DFT results

O6Pt2Sn [C2/m, No. 12], temperature: 600 K; r2SCAN+rVV10; percentage ratio of third-order to harmonic forces under classical thermal sampling 17; four-phonon percentage of the total scattering rate of heat-carrying phonons 9; wave-like tunneling share of κL in percent 1
Cu2ZnF8 [P21/c], at 300 K; r²SCAN; percentage ratio of third-order to harmonic forces under classical thermal sampling 20; four-phonon percentage of the total scattering rate of heat-carrying phonons 21; wave-like tunneling share of κL in percent 21
CoCu2O3 [Pmmn, No. 59], temperature: 300 K; r2SCAN+U; percentage ratio of third-order to harmonic forces under classical thermal sampling 21; four-phonon percentage of the total scattering rate of heat-carrying phonons 9; wave-like tunneling share of κL in percent 3
SrAl12O19 [P63mc], at 600 K; r²SCAN; percentage ratio of third-order to harmonic forces under classical thermal sampling 16; four-phonon percentage of the total scattering rate of heat-carrying phonons 9; wave-like tunneling share of κL in percent 41
Mg2O8SrV2 [I41cd, No. 110], temperature: 600 K; r²SCAN; percentage ratio of third-order to harmonic forces under classical thermal sampling 20; four-phonon percentage of the total scattering rate of heat-carrying phonons 17; wave-like tunneling share of κL in percent 66
tetragonal O3PbV, temperature: 600 K; r2SCAN+U; percentage ratio of third-order to harmonic forces under classical thermal sampling 23; four-phonon percentage of the total scattering rate of heat-carrying phonons 16; wave-like tunneling share of κL in percent 6
F6GeZn [R-3, No. 148], temperature: 600 K; r²SCAN; percentage ratio of third-order to harmonic forces under classical thermal sampling 23; four-phonon percentage of the total scattering rate of heat-carrying phonons 20; wave-like tunneling share of κL in percent 17
S3Ti [P21/m, No. 11], temperature: 300 K; r2SCAN+rVV10; percentage ratio of third-order to harmonic forces under classical thermal sampling 17; four-phonon percentage of the total scattering rate of heat-carrying phonons 11; wave-like tunneling share of κL in percent 2
CoMnO6Y2 [P21/c, No. 14], temperature: 600 K; r2SCAN+U; percentage ratio of third-order to harmonic forces under classical thermal sampling 20; four-phonon percentage of the total scattering rate of heat-carrying phonons 10; wave-like tunneling share of κL in percent 20
Mg3InGaO6 [R3m], at 600 K; r²SCAN; percentage ratio of third-order to harmonic forces under classical thermal sampling 24; four-phonon percentage of the total scattering rate of heat-carrying phonons 14; wave-like tunneling share of κL in percent 5
RhSSn [P21/c, No. 14], temperature: 300 K; r²SCAN; percentage ratio of third-order to harmonic forces under classical thermal sampling 16; four-phonon percentage of the total scattering rate of heat-carrying phonons 2; wave-like tunneling share of κL in percent 1
Bi2CaO8Ru [P2/m, No. 10], temperature: 300 K; r²SCAN; percentage ratio of third-order to harmonic forces under classical thermal sampling 16; four-phonon percentage of the total scattering rate of heat-carrying phonons 15; wave-like tunneling share of κL in percent 9
Cr3Cu2HfS8 [Pmna, No. 53], temperature: 300 K; r²SCAN; percentage ratio of third-order to harmonic forces under classical thermal sampling 18; four-phonon percentage of the total scattering rate of heat-carrying phonons 6; wave-like tunneling share of κL in percent 2
GdB3O6 [C2/c], at 300 K; r²SCAN; percentage ratio of third-order to harmonic forces under classical thermal sampling 12; four-phonon percentage of the total scattering rate of heat-carrying phonons 12; wave-like tunneling share of κL in percent 11
Ba4Sn3O10 [I4/mmm], at 600 K; r²SCAN; percentage ratio of third-order to harmonic forces under classical thermal sampling 22; four-phonon percentage of the total scattering rate of heat-carrying phonons 15; wave-like tunneling share of κL in percent 19
Li2CaSiO4 [I-42m], at 600 K; r²SCAN; percentage ratio of third-order to harmonic forces under classical thermal sampling 21; four-phonon percentage of the total scattering rate of heat-carrying phonons 20; wave-like tunneling share of κL in percent 17
SrVSi2O6 [C2/c], at 600 K; r2SCAN+U; percentage ratio of third-order to harmonic forces under classical thermal sampling 20; four-phonon percentage of the total scattering rate of heat-carrying phonons 11; wave-like tunneling share of κL in percent 16
AsFO4Zr [C2/m, No. 12], temperature: 300 K; r²SCAN; percentage ratio of third-order to harmonic forces under classical thermal sampling 14; four-phonon percentage of the total scattering rate of heat-carrying phonons 14; wave-like tunneling share of κL in percent 10
CaIn4O8Sr [R3m, No. 160], temperature: 600 K; r²SCAN; percentage ratio of third-order to harmonic forces under classical thermal sampling 26; four-phonon percentage of the total scattering rate of heat-carrying phonons 9; wave-like tunneling share of κL in percent 16
CrGe2NaO6 [C2/c, No. 15], temperature: 300 K; r2SCAN+U; percentage ratio of third-order to harmonic forces under classical thermal sampling 15; four-phonon percentage of the total scattering rate of heat-carrying phonons 15; wave-like tunneling share of κL in percent 12
AlCo2Nb2Sb [I-42d, No. 122], temperature: 600 K; r²SCAN; percentage ratio of third-order to harmonic forces under classical thermal sampling 16; four-phonon percentage of the total scattering rate of heat-carrying phonons 4; wave-like tunneling share of κL in percent 5
Ba4HfMn3O12 [R-3m, No. 166], temperature: 600 K; r2SCAN+U; percentage ratio of third-order to harmonic forces under classical thermal sampling 20; four-phonon percentage of the total scattering rate of heat-carrying phonons 10; wave-like tunneling share of κL in percent 18
GaNi2S2Se [P1, No. 1], temperature: 300 K; r²SCAN; percentage ratio of third-order to harmonic forces under classical thermal sampling 21; four-phonon percentage of the total scattering rate of heat-carrying phonons 15; wave-like tunneling share of κL in percent 4
In2MnO6Ti [R3, No. 146], temperature: 300 K; r2SCAN+U; percentage ratio of third-order to harmonic forces under classical thermal sampling 16; four-phonon percentage of the total scattering rate of heat-carrying phonons 6; wave-like tunneling share of κL in percent 5